DFT results

B2GP-PLYP-D3(BJ)//ωB97X-D3(BJ) gives the gas-phase dissociative ionization e⁻ + TaHCl3 → TaHCl2 + Cl⁺ + 2 e⁻ (remark: not checked against measurements) a thermodynamic threshold energy at 0 K of 17.53 eV.
r²SCAN predicts that a Ga-site vacancy in zinc blende GaAs (charge -3, atom: Ga with 4 As at 2.42 to 2.49 Å, 3.9 Å from the defect) has a ground-state Bader charge of Ga of 0.63 e and a Δq_Bader(Ga) relative to the pristine bulk of -0.04 e.
rev-vdW-DF2//r²SCAN+rVV10 gives the reaction P (adatom) + Si (top layer) → P (top layer) + Si (adatom) (an adatom's exchange into the top layer) on clean Si(001)-(2×1) surface, εxx = εyy = +1.5% (lateral cell area of 2.44 nm²) (remark: not checked against measurements; a bare dimer is flat rather than buckled in some state; on this stretched face a flat dimer may be lower) a forward reaction barrier, Ea,fwd of 0.84 eV and an activation energy of the reverse reaction of 0.28 eV.
r²SCAN+rVV10 gives a freestanding ZrO2 membrane with (001) faces and 6 cation layers, derived from the monoclinic P21/c polymorph (with 4 adsorbed H2O per face in a 27 Å² surface unit cell) (remark: not checked against measurements; some molecules are loosely bound and turn easily; sensitive to the arrangement of H; the k-mesh can miss a band edge) an ionization energy averaged over both surfaces of 6.89 eV, an EA (average of both surfaces) of 2.66 eV and a computed band gap (counting any surface states) of 4.23 eV.
PBE0-D3(BJ)//ωB97X-D3(BJ) gives the gas-phase dissociative ionization e⁻ + ZrCl2Br → ZrCl2⁺ + Br + 2 e⁻ (remark: not checked against measurements) a thermodynamic threshold energy at 0 K of 11.78 eV.
r²SCAN gives a Ga atom (bonded to 4 O; 3.31 Å from the defect) at an O vacancy (charge +2; the missing O was bonded to 1 In, 1 Ga and 1 Zn; nearest metals Zn at 2.0 Å, Ga at 2.3 Å, In at 2.5 Å, Ga at 3.1 Å and Ga at 3.3 Å) in non-crystalline InGaZnO4 (remark: not checked against measurements; a learned potential made the glass; without the cell's charged background, about 0.2 eV higher per unit of positive charge; with the core hole its sign may differ) an initial-state Ga 1s core-level shift (CLS) from the mean Ga binding energy in the defect-free film of -0.12 eV and a Ga 1s binding energy shift in the initial-state approximation, relative to the same atom without the defect of 0.01 eV.
harmonic transition-state theory on r²SCAN+rVV10//rev-vdW-DF2 gives *PF3 → *PF2 + *F on RuAl(100) (Al-terminated) (remark: the same calculation in rev-vdW-DF2 missed its lab check on barriers; an adsorbate has partly split; the saddle has no imaginary mode on a rigid slab) a log10 of the rate constant of the forward reaction in s⁻¹ at 200 °C of 11.9, a log10 of the rate constant of the forward reaction in s⁻¹ at 300 °C of 11.9 and a log10 of the rate constant of the forward reaction in s⁻¹ at 400 °C of 12.0.
r²SCAN ΔSCF predicts that an In atom (neighbours O at 2.06, 2.07, 2.13 and 2.16 Å; H at 1.83 Å; nearest metal Zn at 3.04 Å; 1.83 Å from the defect) at an O vacancy holding two H (charge 0; as two H on metals; the missing O was bonded to 3 In; nearest metals In at 2.0 Å, In at 2.1 Å, In at 2.3 Å, In at 2.8 Å and In at 3.3 Å) in non-crystalline In-Zn oxide of metal composition In:Zn = 5:1 (remark: not checked against measurements; a learned potential made the glass) has an In 3d BE shift vs. mean In BE of the defect-free film of 0.00 eV.
r²SCAN gives regular O atom near the a-Al2O3/a-In3GaZn2O8 interface (2.8 Å into the amorphous In3GaZn2O8 from interface 2, total charge +1, reaction: O-H → H on another O, sought towards the channel's middle) (remark: one path at one site in one model; only H's modes are counted; not checked against measurements) a ZPE(TS) − ZPE(initial state), H isotope of -0.136 eV, a zero-point correction to the forward migration or reaction barrier for ²H of -0.096 eV, a ΔZPE‡_rev (H) of -0.138 eV, a zero-point correction to the reverse barrier with deuterium of -0.098 eV, a ΔE_ZPE (reaction, H) of 0.002 eV and a ΔE_ZPE (reaction, D) of 0.001 eV.
rev-vdW-DF2 predicts that CHCHCHO* dissociation to CHCHCH* + O* at the (111) surface of copper (remark: this method missed its lab check) has an ETS − EIS, with the adsorbed reactant as initial state of 1.52 eV.
a collision-limit estimate on ωB97M(2)//PBE0-D3(BJ) predicts that the gas-phase reaction TaCl4(hmds) → TaCl4 + hmds (hmds: bis(trimethylsilyl)amido) (remark: not checked against measurements) has an upper-bound log10 k(p→∞) at 200 °C, with k in s⁻¹ of -20.8, an upper-bound log10 k(p→∞) at 300 °C, with k in s⁻¹ of -13.3 and an upper-bound log10 k(p→∞) at 400 °C, with k in s⁻¹ of -8.2.
rev-vdW-DF2//r²SCAN+rVV10 predicts that the reaction SiMe3(NMe2) → SiMe3* + NMe2* (dissociative adsorption) on bare InP(110) facet (lateral cell area of 1.47 nm²) (remark: not checked against measurements) has an adsorption energy before reaction (negative if bound) of -0.97 eV and a reaction energy with the separated reactants as the zero of energy, to the product of -0.41 eV.
DFT-LDA gives monoclinic HfO2 (P21/c) alloyed with Ti at 12.5% of the metal sites (0 GPa, Hf28Ti4O64 quasirandom supercell, single configuration) (remark: not checked against measurements) a total energy difference with respect to the polar Pca2_1 polymorph of -57.6 meV per formula unit.
optB88-vdW//rev-vdW-DF2 predicts that H loss from cyclo[CCCH2CHCHCHCH2CH]* to the surface, giving cyclo[CCCH2CHCHCCH2CH]* + H*, on Rh(111) (remark: the same calculation in rev-vdW-DF2 missed its lab check) has an ETS − EIS, with the adsorbed reactant as initial state of 0.73 eV.
ωB97M-V//ωB97X-D3(BJ) gives gaseous TiCp(OMe)2 (name: (cyclopentadienyl)dimethoxotitanium) (remark: a ground state's spin is unsure; more diffuse functions might bind the anion more; the ion is at best metastable) a Ti 3d contribution to the orbital occupied by the extra electron at the optimized anion geometry of 76 %, a Ti 4s contribution to the orbital occupied by the extra electron at the optimized anion geometry of 14 %, a C 2p contribution to the orbital occupied by the extra electron at the optimized anion geometry of 6 % and an RMS radius of the excess-electron orbital in the relaxed anion of 1.6 Å.
a collision-limit estimate on CCSD(T)//PBE0-D3(BJ) with Lindemann falloff predicts that the gas-phase reaction Al(CH3O)I2 → AlI2 + CH3O (remark: not checked against measurements) has a log10 of the upper-bound first-order rate constant (s⁻¹) at 300 °C under 100 Pa of N2 of -23.7.
optB88-vdW//PBE0-D3(BJ) gives the gas-phase reaction Ru(Me-amd)2(CO)2 → Ru(Me-amd)(CH3)(CO)2 + CH3NCNCH3 (Me-amd: N,N'-dimethylacetamidinate) (remark: not checked against measurements) a reaction enthalpy ΔrH at T = 298 K of 193.8 kJ mol⁻¹.
r²SCAN predicts that O vacancy in the vicinity of the a-SiO2/a-Al2O3 interface (4.1 Å from interface 2 in a-Al2O3, coordinated by 3 Al) (remark: one site in one model; includes a wider rearrangement of the stack; the carrier is trapped on other atoms nearby; not converged with the cell's size; an unsure charge correction; a lower structure may be missing; the same calculation in HSE06 missed its lab check) has an effective correlation energy U_eff at charge state +1 of -0.07 eV.
r²SCAN on HSE06 geometries predicts that an O self-interstitial in α-Al2O3 (charge -1, spin 1/2, about C2 symmetry, nucleus: O with 4 Al at 1.82 to 1.99 Å, 2.16 Å from the atom with the most spin, mean of 2 alike) (remark: this charge is never the stable one; in a test radical the isotropic part was over 25% off the all-electron value) has an isotropic part of the ¹⁷O hyperfine tensor of -30.7 MHz and an electron–nuclear dipolar coupling constant T for ¹⁷O (A∥ = A_iso + 2T) of -7.81 MHz.
ωB97M-V//ωB97X-D3(BJ) gives ligand exchange between Ga(CH3)3 and SiH3N(CH3)2 to give Ga(N(CH3)2)(CH3)2 and SiH3CH3 in the gas phase (remark: not checked against measurements) an enthalpy change of the reaction at 298 K of -16.5 kJ mol⁻¹, a free enthalpy of reaction ΔrG at 100 °C and 1 bar of -7.9 kJ mol⁻¹, a free enthalpy of reaction ΔrG at 200 °C and 1 bar of -6.0 kJ mol⁻¹, a free enthalpy of reaction ΔrG at 300 °C and 1 bar of -4.1 kJ mol⁻¹ and a free enthalpy of reaction ΔrG at 400 °C and 1 bar of -2.3 kJ mol⁻¹.
r²SCAN ΔSCF gives O on N's site next to interstitial H in wurtzite GaN in P63mc (charge 0, atom: N with 4 Ga at 1.92 to 1.96 Å, 2.4 Å from the defect) (remark: such values missed their lab check) a N 1s BE shift vs. pristine crystal of -0.28 eV, a N 1s BE shift due to initial-state effects, relative to the perfect lattice of -0.26 eV and a final-state contribution to the N 1s core-level shift relative to the perfect crystal of -0.02 eV.
r²SCAN+rVV10 gives the etch step (*Ge)2(*GeH)GeH + HF(g) + HF(g) → (*Ge)2(*GeH)GeF + HF(g) + H2(g) (HF replacing H, with a second HF as the proton's relay) on H-terminated Ge(100)-(2×1) (one H per dimer atom) (1.28 nm² slab model) a change in zero-point energy from the adsorbed reactant to the transition state of -0.12 eV, a ΔE_ZPE of the transition state vs. separated reactants of 0.00 eV, a ZPE contribution to E_coads of both molecules before reaction of 0.12 eV and a ΔZPE of reaction (isolated reactants to isolated products) of -0.12 eV.
harmonic transition-state theory on rev-vdW-DF2 gives the conversion of adsorbed CH2C(CH2)CH2O and adsorbed oxygen into adsorbed CH2C(CH2)CHO and adsorbed OH on Ru(0001) (remark: this method missed its lab check on barriers) a log10 k_fwd (s⁻¹ per site, unit coverages) at 200 °C of -2.6, a log10 k_fwd (s⁻¹ per site, unit coverages) at 300 °C of 0.2, a log10 k_fwd (s⁻¹ per site, unit coverages) at 400 °C of 2.2 and a base-10 logarithm of the per-site reverse rate constant in s⁻¹ at 300 °C and unit coverages of 2.9.
r²SCAN-D4//ωB97X-D3(BJ) predicts that an intermediate in the gas-phase ligand metathesis MoCl4 + AlI3 → MoCl3I + AlClI2 (triplet state, old and new bonds both present) (remark: not checked against measurements) has a ΔH(298 K) relative to separated reactants of -73.5 kJ mol⁻¹.
ωB97X-D3(BJ) predicts that the gas-phase ligand exchange Ru(Me-amd)2(CO)2 + BH3 → RuH(Me-amd)(CO)2 + BH2N(C(CH3)(NCH3))(CH3) (Me-amd: N,N'-dimethylacetamidinate) has a first reactant's reacting Ru–N bond length of 2.09 Å, a Mayer bond order in reactant 1 of the Ru–N bond involved in the reaction of 1.02, a Hirshfeld atomic charge on ruthenium in reactant 1 of 0.42 e, a length of the reacting B–H bond in the second reactant of 1.20 Å, a Mayer bond index for the B-H bond that reacts in the second reactant of 0.98 and a Hirshfeld atomic charge q(B) in the second reactant of 0.18 e.
a mean-field microkinetic model on rev-vdW-DF2 (worse than guessing on published processes) predicts that thermal ALD of RuSi on Ru/Si-terminated CsCl-type RuSi(110) from Ru(acac)3, then SiCl4, then H2 (doses: 10 Pa for 2 s then 100 Pa for 10 s then 100 Pa for 10 s, with 5 s purges, acac: acetylacetonate) (remark: this model missed its lab check; the model has no sink for the precursor's carbon, so any that stays limits growth; some by-products' volatility is assumed; saturation is unsure, as dense layers rebuild the surface; the precursor may go on decomposing, so the real window may end far lower; the film may be impure) has a lower limit of the ALD temperature window (scanned from 50 to 400 °C) of 400 °C.
HSE06 on r²SCAN geometries gives an O atom (bonded to 2 In and 1 Zn; to 3 In and 1 Zn without the defect; 2.83 Å from the defect) at interstitial H (charge +1; as a hydroxyl; nearest metals Zn at 2.4 Å, In at 2.7 Å, In at 2.7 Å, In at 2.7 Å and Ga at 3.4 Å) in amorphous InGaZnO_x (In/Ga/Zn molar ratio 3/1/2) (remark: such values missed their lab check; a learned potential made the glass) a nuclear quadrupole coupling constant C_Q of ¹⁷O of 4.81 MHz.
r²SCAN predicts that S on N's site in beta-Si3N4 in P63/m (charge +1, C3h symmetry) has a ⟨d(S–Si)⟩ over 3 Si neighbors of the defect S of 2.096 Å and a total magnetic moment (spin contribution) of 0 μB.
HSE06 on r²SCAN geometries predicts that an In atom (neighbours O at 2.17, 2.19, 2.23, 2.25 and 2.35 Å; H at 1.82 Å; nearest metal Zn at 3.08 Å; 1.82 Å from the defect) at an O vacancy holding two H (charge 0; as two H on metals; the missing O was bonded to 2 In and 1 Zn; nearest metals In at 2.1 Å, In at 2.1 Å, Zn at 2.2 Å, In at 3.2 Å and Zn at 3.2 Å) in amorphous InGaZnO_x (In/Ga/Zn molar ratio 5/1/3) (remark: such values missed their lab check, which had only other elements; a learned potential made the glass) has a ¹¹⁵In NQCC (C_Q) of -267 MHz and an electric-field-gradient (EFG) asymmetry η of 0.73.
HSE06 (partly with r²SCAN force constants) + T-matrix and Boltzmann transport gives O-site F in monoclinic HfO2 in P21/c (three-coordinate oxygen site, charge state +1, defect density 1 × 10^20 cm^-3, without electron-phonon scattering) (remark: the same calculation in r2SCAN missed its lab check on dopants that give free carriers; the host's anharmonic force constants fit less well than usual) a mean rate of pure mass-difference scattering of phonons by defects at 1.5 THz of 0.00033 ns⁻¹, a mean rate of pure mass-difference scattering of phonons by defects at 2 THz of 0.0010 ns⁻¹, a mean rate of pure mass-difference scattering of phonons by defects at 3 THz of 0.0055 ns⁻¹, a mean rate of pure mass-difference scattering of phonons by defects at 4 THz of 0.042 ns⁻¹, a mean rate of pure mass-difference scattering of phonons by defects at 6 THz of 0.76 ns⁻¹ and a mean rate of pure mass-difference scattering of phonons by defects at 8 THz of 9.4 ns⁻¹.
r²SCAN+rVV10//rev-vdW-DF2 predicts that the reaction Co(acac)2* + H* → Co(acac)* + Hacac* on Co/Si-terminated CoSi(100) (Hacac: acetylacetone (enol), acac: acetylacetonate) (remark: the same calculation in rev-vdW-DF2 missed its lab check; DFT didn't follow the whole path; the slab's lower magnetic state isn't used) has an activation energy relative to the separately adsorbed reactants of 1.66 eV.
optB88-vdW//rev-vdW-DF2 predicts that CH2NHC* dissociation to CHNHC* + H* at the (111) surface of nickel (remark: the same calculation in rev-vdW-DF2 missed its lab check) has an ETS − EIS, with the adsorbed reactant as initial state of 0.83 eV.